DFT results

## NaBeP in P63/mmc
SOGGA results
atomic volume: 17 A^3/atom